Simulation summary

A missing oxygen atom in monoclinic Ga2O3 (q = +1, S = 1/2, 3-fold coordinated O site with a mean Ga–O distance of 1.91 Å, approximate Cs symmetry) was studied in DD-PBE0 on HSE06 geometries (remark: this charge is never the stable one), where its net spin on all the Ga atoms equals 0.64 electrons and its net spin on all the O atoms equals 0.36 electrons.

Within hybrid DFT (HSE06), a zinc-on-gallium substitution in wurtzite GaN [P63mc] (net charge 0, electron spin 1/2, roughly Cs local symmetry) is found to have a net spin on all the Ga atoms of -0.03 electrons, a net spin on all the N atoms of 1.00 electrons and a net spin on all the Zn atoms of 0.04 electrons.

An iridium-on-gallium substitution in monoclinic Ga1 In1 O4 Zn1 [P2/m] (Ga and Zn arranged in rows, +1 charge state, total spin 1/2, symmetry close to Cs) was studied in r2SCAN on HSE06 geometries, where its net spin on all the Ga atoms equals 0.03 electrons, its net spin on all the In atoms equals 0.00 electrons, its net spin on all the Ir atoms equals 0.62 electrons, its net spin on all the O atoms equals 0.34 electrons and its net spin on all the Zn atoms equals 0.02 electrons.